Computed values

Task: estimate the r2SCAN with HSE06 band edges result for Ta2Ni on 6H-SiC(000-1) (remark: this method failed its lab check).
Answer: electron barrier 1.03 eV and hole barrier 1.88 eV

Task: estimate the r2SCAN+rVV10 with HSE06 band edges result for monolayer MoSSe (S side down) on NbS2 (remark: this method failed a lab check: a barrier's change between two contacts, against spectra).
Answer: electron barrier 1.507 eV and hole barrier 0.44 eV

Q: What does DFT-HSE06 give for Ga in place of Ge or Si at the interface of PtSi(110) on Si0.5Ge0.5(111) (1.25×10¹⁴ per cm²) (remark: the Fermi level reaches a band edge; an idealized interface; the same calculation in r2SCAN failed its lab check)?
A: The electron barrier is 0.97 eV and the hole barrier is -0.05 eV.

Q: What does r2SCAN+rVV10 with HSE06 band edges give for P6/mmm YB2(10-10) on P-3m1 AgScSe2(10-10) (remark: this method failed a lab check: a barrier's change between two metals on one substrate)?
A: The electron barrier is 1.12 eV and the hole barrier is 0.23 eV.

Task: estimate the r2SCAN with HSE06 band edges result for Re on O-terminated diamond(001) (remark: this method failed its lab check).
Answer: electron barrier 3.43 eV and hole barrier 1.87 eV

Q: What does r2SCAN with HSE06 band edges give for a film of PdSi on Si(001), with segregated Pt (remark: this method failed its lab check)?
A: The electron barrier is 0.68 eV and the hole barrier is 0.44 eV.

Task: estimate the r2SCAN with HSE06 band edges result for a film of Ta2Se on 3C-SiC(110) (remark: this method failed its lab check).
Answer: electron barrier 0.00 eV and hole barrier 2.22 eV

Q: What does r2SCAN with HSE06 band edges give for a film of PdCu3 on AlGaN2(0001) (remark: this method failed its lab check)?
A: The electron barrier is 2.03 eV and the hole barrier is 2.15 eV.

Q: What does r2SCAN+rVV10 with HSE06 band edges give for Ti(0001) on BaF2(110) (fluorite structure)?
A: The electron barrier is 1.60 eV.

Q: What does r2SCAN+rVV10 with HSE06 band edges give for monolayer WSSe (S side down) on AuIn2(111) (remark: this method failed a lab check: a barrier's change between two contacts, against spectra)?
A: The electron barrier is 0.407 eV and the hole barrier is 1.523 eV.

Task: estimate the r2SCAN+rVV10 with HSE06 band edges result for an I4/mcm TiSb2(112)/Pna2_1 MgSiN2(010) Schottky contact (remark: this method failed a lab check: a barrier's change between two metals on one substrate).
Answer: electron barrier 2.81 eV and hole barrier 2.78 eV

Q: What does r2SCAN+rVV10 with HSE06 band edges give for a Cmcm CaTi2O4(001)/P2/c MgWO4(010) Schottky contact (remark: this method failed a lab check: a barrier's change between two metals on one substrate)?
A: The electron barrier is 0.26 eV and the hole barrier is 4.55 eV.

Q: What does r2SCAN with HSE06 band edges give for TaN on F-terminated diamond(001) (remark: this method failed its lab check)?
A: The electron barrier is 0.37 eV and the hole barrier is 4.92 eV.

Q: What does r2SCAN with HSE06 band edges give for Pd3B on 3C-SiC(110) (remark: this method failed its lab check)?
A: The electron barrier is 0.45 eV and the hole barrier is 1.77 eV.

Task: estimate the r2SCAN with HSE06 band edges result for a film of Nb3Au on BP(001) (remark: this method failed its lab check).
Answer: electron barrier 1.04 eV and hole barrier 0.91 eV

Task: estimate the r2SCAN with HSE06 band edges result for a film of LaPt2 on AlGaAs2(110) (remark: this method failed its lab check).
Answer: electron barrier 0.88 eV and hole barrier 0.86 eV

Task: estimate the r2SCAN+rVV10 with HSE06 band edges result for Ag(111)/CaWO4(001) (scheelite structure).
Answer: electron barrier 1.09 eV

Task: estimate the r2SCAN+rVV10 with HSE06 band edges result for a Cmcm Pd3Te2(021)/P6_3/mmc GaSe(0001) Schottky contact (remark: this method failed a lab check: a barrier's change between two metals on one substrate).
Answer: electron barrier 0.75 eV and hole barrier 1.04 eV

Q: What does r2SCAN with HSE06 band edges give for a film of ZrH on ZnO(0001) (remark: this method failed its lab check)?
A: The electron barrier is 0.06 eV and the hole barrier is 2.43 eV.

Task: estimate the r2SCAN with HSE06 band edges result for a film of Dy on AlP(001) (remark: this method failed a lab check: a barrier's change between two contacts on one III–V crystal; this method failed a lab check: a barrier's change between two nitrides or other such compounds on Si or Ge; 4f levels left out).
Answer: electron barrier 0.32 eV and hole barrier 1.94 eV

Q: What does r2SCAN+rVV10 with HSE06 band edges give for a P2_1/m Ir4Si5(100)/Fm-3m SrTe(100) Schottky contact (remark: this method failed a lab check: a barrier's change between two metals on one substrate)?
A: The electron barrier is 1.07 eV and the hole barrier is 1.12 eV.

Task: estimate the r2SCAN+rVV10 with HSE06 band edges result for a P6_3/mcm Y5Ge3(0001)/P6_3/mmc InSe(0001) Schottky contact (remark: this method failed a lab check: a barrier's change between two metals on one substrate).
Answer: electron barrier 0.83 eV and hole barrier 0.29 eV

Q: What does r2SCAN+rVV10 with HSE06 band edges give for a Fm-3m PtSn2(111)/I-42m Cu2WS4(001) Schottky contact (remark: this method failed a lab check: a barrier's change between two metals on one substrate)?
A: The electron barrier is 0.49 eV and the hole barrier is 1.81 eV.

Task: estimate the r2SCAN with HSE06 band edges result for a film of Ag3Sb on InGaP2(001) (remark: this method failed its lab check).
Answer: electron barrier 1.00 eV and hole barrier 0.73 eV

Task: estimate the r2SCAN+rVV10 with HSE06 band edges result for 1L h-BN on a Re(0001) electrode.
Answer: electron barrier 2.074 eV and hole barrier 3.547 eV

Q: What does r2SCAN+rVV10 with HSE06 band edges give for a Cmcm BaPd(010)/Pm-3m LaAlO3(110) Schottky contact (remark: this method failed a lab check: a barrier's change between two metals on one substrate)?
A: The electron barrier is 0.24 eV and the hole barrier is 4.63 eV.

Q: What does r2SCAN with HSE06 band edges give for a film of YGa2 on AlN(0001) (remark: this method failed its lab check)?
A: The electron barrier is 2.32 eV and the hole barrier is 3.29 eV.

Task: estimate the r2SCAN with HSE06 band edges result for La2Sb on GaN(10-10) (remark: this method failed its lab check).
Answer: electron barrier 0.84 eV and hole barrier 2.31 eV

Q: What does r2SCAN with HSE06 band edges give for LuB2 on c-BN(110) (remark: this method failed its lab check)?
A: The electron barrier is 2.65 eV and the hole barrier is 3.13 eV.

Q: What does r2SCAN with HSE06 band edges give for YGa2 on Si(110) (remark: this method failed its lab check)?
A: The electron barrier is 0.41 eV and the hole barrier is 0.71 eV.

Q: What does r2SCAN with hybrid band edges give for amorphous Zr0.9Hf0.1O2 on SiGe (remark: a learned potential made the glass; this method failed its lab check)?
A: The electron barrier is 1.624 eV and the hole barrier is 3.071 eV.

Q: What does r2SCAN with hybrid band edges give for amorphous Al0.7Si0.3O1.2N0.3 on monolayer WSe2 (remark: a learned potential made the glass; this method failed its lab check)?
A: The electron barrier is 1.328 eV and the hole barrier is 3.376 eV.